{"compound": "Nb₃Mn₁₀Fe₂B₄", "space_group": "No. 71", "method": "r2SCAN meta-GGA", "total magnetic moment per atom [μB/atom]": 0.00}
{"compound": "LiF", "space_group": "P42/mnm", "system": "compare: structure", "method": "LDA against the same structure", "E − E_ref (LDA, ref: lower-energy structure in the trial report) [meV/atom]": 60}
{"compound": "K5Au4Cl", "space_group": "R-3m", "method": "r2SCAN meta-GGA", "total magnetic moment per atom [μB/atom]": 0.00}
{"compound": "K3BiBr3Cl3", "space_group": "Pc", "method": "r2SCAN+rVV10", "calculated density [g/cm³]": 3.39, "energy relative to the most stable decomposition products [meV/atom]": 21, "cohesive energy per atom [eV atom⁻¹]": 3.09}